Task: estimate the r²SCAN result for CuAu2ZnAl (P21/m, #11).
Answer: maximum ρλ over the transport axes 20.7 ×10⁻¹⁶ Ω m²

Q: What does r²SCAN give for Mg3PtAg (Cmcm, #63)?
A: The maximum ρλ over the transport axes is 14.8 ×10⁻¹⁶ Ω m².

Task: estimate the r²SCAN result for Sc3FeGa5 (Amm2, #38).
Answer: maximum ρλ over the transport axes 32.3 ×10⁻¹⁶ Ω m² and transport spin polarisation -20 %

Q: What does r²SCAN give for Ti4Mn3Ga (P4/mmm, #123)?
A: The maximum ρλ over the transport axes is 45.6 ×10⁻¹⁶ Ω m² and the transport spin polarisation is -7 %.

Task: estimate the r²SCAN result for SrGa2Al6 (P4/mmm, #123).
Answer: maximum ρλ over the transport axes 29.3 ×10⁻¹⁶ Ω m²

Q: What does r²SCAN give for CaAuZn (Pnma)?
A: The maximum ρλ over the transport axes is 17.8 ×10⁻¹⁶ Ω m².

Q: What does r²SCAN give for Fe4NiPd3 (C2/m, #12)?
A: The maximum ρλ over the transport axes is 16.4 ×10⁻¹⁶ Ω m² and the transport spin polarisation is 68 %.

Q: What does r²SCAN give for Hf2Rh3Zn (P-3m1, #164)?
A: The maximum ρλ over the transport axes is 13.8 ×10⁻¹⁶ Ω m².

Task: estimate the r²SCAN result for Ca2PdSi3 (P6/mmm).
Answer: maximum ρλ over the transport axes 39.4 ×10⁻¹⁶ Ω m²

Q: What does r²SCAN give for CrMn2As4 (C2/m, #12)?
A: The maximum ρλ over the transport axes is 27.4 ×10⁻¹⁶ Ω m² and the transport spin polarisation is 43 %.

Q: What does r²SCAN give for Mg5Au2Bi2 (Cmce, #64)?
A: The maximum ρλ over the transport axes is 27.8 ×10⁻¹⁶ Ω m².

Task: estimate the r²SCAN result for V4Ru5Si (P4/mmm, #123).
Answer: maximum ρλ over the transport axes 23.6 ×10⁻¹⁶ Ω m² and transport spin polarisation 25 %

Task: estimate the r²SCAN result for ZnIn6Sn2 (C2/m).
Answer: maximum ρλ over the transport axes 12.5 ×10⁻¹⁶ Ω m²

Task: estimate the r²SCAN result for Y5CN4 (R-3m, #166).
Answer: maximum ρλ over the transport axes 905 ×10⁻¹⁶ Ω m²

Q: What does r²SCAN give for PrPdP (P63/mmc, #194)?
A: The maximum ρλ over the transport axes is 79.6 ×10⁻¹⁶ Ω m².

Task: estimate the r²SCAN result for DyCuAl (P-62m, #189).
Answer: maximum ρλ over the transport axes 17.8 ×10⁻¹⁶ Ω m²